Calculated properties

At the rev-vdW-DF2 level, the reaction SiBr2I2* → SiBr2I* + I* on Si-terminated C54-TiSi2(111) shows a Si-I distance in the transition state (breaking bond) of 2.66 Å, a magnitude of the transition state's imaginary frequency (rigid slab) of 19 cm-1, a net Bader charge on the adsorbate in the transition state of -0.33 e and a zero-point correction to the forward barrier of -0.02 eV.

According to rev-vdW-DF2, dissociation of adsorbed SiClI3 into SiClI2* and I* on Si-terminated t-MoSi2(112) (tetragonal) (remark: the saddle is mainly another motion than the bond's breaking; further bonds break past the saddle) has a Si-I distance in the transition state (breaking bond) of 4.20 Å, a magnitude of the transition state's imaginary frequency (rigid slab) of 58 cm-1, a net Bader charge on the adsorbate in the transition state of -0.85 e and a zero-point correction to the forward barrier of -0.01 eV.

At the rev-vdW-DF2 level, I abstraction from adsorbed SiI3OC(CH3)(CHC(CH3)(O)), giving SiI2OC(CH3)(CHC(CH3)(O))* + I*, on Ni/Si-terminated NiSi(111) (remark: the barrier may be too low, as DFT didn't follow the whole path) shows a Si-I distance in the transition state (breaking bond) of 2.67 Å, a magnitude of the transition state's imaginary frequency (rigid slab) of 20 cm-1, a net Bader charge on the adsorbate in the transition state of -1.46 e and a zero-point correction to the forward barrier of -0.02 eV.

At the rev-vdW-DF2 level, dissociation of adsorbed SiHI3 into SiHI2* and I* on Si-terminated NiSi2(111) (remark: the saddle is mainly another motion than the bond's breaking) shows a Si-I distance in the transition state (breaking bond) of 2.51 Å, a magnitude of the transition state's imaginary frequency (rigid slab) of 111 cm-1, a net Bader charge on the adsorbate in the transition state of -0.12 e and a zero-point correction to the forward barrier of -0.01 eV.

At the rev-vdW-DF2 level, the reaction SiClI2* → SiClI* + I* on Si-terminated TaSi2(10-12) shows a Si-I distance in the transition state (breaking bond) of 3.27 Å, a magnitude of the transition state's imaginary frequency (rigid slab) of 52 cm-1, a net Bader charge on the adsorbate in the transition state of -0.53 e and a zero-point correction to the forward barrier of -0.01 eV.

At the rev-vdW-DF2 level, SiFI* -> SiF* + I* on IrSi(011) with Si termination, in the b < a < c setting (remark: the saddle has no imaginary mode on a rigid slab) shows a Si-I distance in the transition state (breaking bond) of 2.85 Å, a net Bader charge on the adsorbate in the transition state of 0.35 e and a zero-point correction to the forward barrier of -0.02 eV.

At the rev-vdW-DF2 level, cyclo[C(CH3)(SiI2)CHCHCHCH]* → cyclo[C(CH3)(SiI)CHCHCHCH]* + I* on Si-terminated PtSi(011) (b < a < c) (remark: the saddle has no imaginary mode on a rigid slab) shows a Si-I distance in the transition state (breaking bond) of 3.96 Å, a net Bader charge on the adsorbate in the transition state of -0.91 e and a zero-point correction to the forward barrier of -0.03 eV.